Calculated properties

rutile germanium(IV) oxide (No. 136), Ge-site Hf, ground-state configuration in each charge state by HSE06 (remark: not checked against measurements) => formation energy relative to the unstrained crystal at -1.5% hydrostatic volume strain, defect charge 0 241 meV, formation energy relative to the unstrained crystal at +1.5% hydrostatic volume strain, defect charge 0 -227 meV, formation enthalpy change of the defect in charge state 0 with -2% equibiaxial strain in the (001) plane 360 meV, formation enthalpy change of the defect in charge state 0 with +2% equibiaxial strain in the (001) plane -260 meV, strain-induced shift in formation energy for charge state q = 0, uniaxial stress along [100], ε = -1% 42 meV, strain-induced shift in formation energy for charge state q = 0, uniaxial stress along [100], ε = +1% -43 meV